{"formula": "LuPt2Si2", "sg": "C2/m", "case": "H_i center", "xc": "DFT-PBEsol", "binding energy (BE) of one additional H atom [eV]": -0.43, "relaxation volume of one H interstitial [Å3]": 2.0, "change in total magnetization of the cell upon insertion of one H atom [μB]": 0.00}
{"formula": "antifluorite dilithium telluride", "case": "V_Li center", "xc": "the study of a defect (r²SCAN, against HSE06's band edges, with one trapped carrier's self-interaction removed)", "defect formation energy at mid-gap under the most favorable growth conditions [eV]": 0.01}
{"formula": "Ba2La2CuGa3", "sg": "Pmm2", "xc": "r²SCAN+rVV10", "E_f [eV atom⁻¹]": -0.42}
{"formula": "sodium fluoride", "sg": "P6_3/mmc", "xc": "TASK", "computed band gap Eg [eV]": 10.45, "experiment": "NaF (NaCl structure, Fm-3m): band gap 11.6 eV"}